{"formula": "ScInGaN3", "sg": "P3m1", "xc": "DFT (PBEsol)", "Debye temperature from elastic constants [K]": 588.4}
{"formula": "hcp Cd", "sg": "P63/mmc", "case": "+0.75% biaxial strain parallel to (10-10)", "xc": "DFT (PBE)", "Fermi velocity averaged over the Fermi surface [10⁵ m/s]": 12.18, "free-carrier plasma energy averaged over all directions [eV]": 8.102, "(ρλ)_avg over directions [10⁻¹⁶ Ω m²]": 10.91, "average in-plane normal stress (+ tensile, − compressive) [GPa]": 0.796}
{"formula": "ordered Si0.5Ge0.5", "sg": "P-3m1", "case": "(0001) plane strained biaxially by +3%, remaining dimensions unchanged", "observed": "Si0.5Ge0.5 (alloy, amorphous): optical gap = 1.43 eV (film, hydrogenated a-Si,Ge:H, about 50 at.% Ge, magnetron sputtered, Tauc plot)", "xc": "DFT-LDA", "calculated bandgap [eV]": 0.0}
{"formula": "AlBN2", "sg": "P3m1", "xc": "DFT (PBEsol)", "Hill-averaged shear modulus G_H [GPa]": 141.5, "polycrystalline Young's modulus (Hill) [GPa]": 357.7, "elastic tensor component C11 [GPa]": 434.0, "elastic tensor component C12 [GPa]": 161.9, "elastic tensor component C13 [GPa]": 114.5}
{"formula": "ZrHfN2", "sg": "P-6m2", "xc": "MACE-MPA-0 (machine-learned potential)", "bulk modulus B [GPa]": 249}
{"formula": "ordered Cd0.5Zn0.5S", "sg": "P-4m2", "xc": "DFT (PBE)", "calculated smallest direct gap [eV]": 1.350}
{"formula": "CdS", "sg": "Cmc21", "observed": "CdS (P63mc): band gap = 2.42 eV (bulk)", "xc": "DFT (PBE)", "calculated bandgap [eV]": 1.2}
{"formula": "MgPt", "sg": "P-6m2", "xc": "PET-OMAD-S (machine-learned potential)", "Hill-averaged shear modulus G_H [GPa]": 26.49, "polycrystalline Young's modulus (Hill) [GPa]": 74.02, "elastic tensor component C11 [GPa]": 128.4, "elastic tensor component C12 [GPa]": 102.3, "elastic tensor component C13 [GPa]": 115.0, "elastic tensor component C33 [GPa]": 201.8}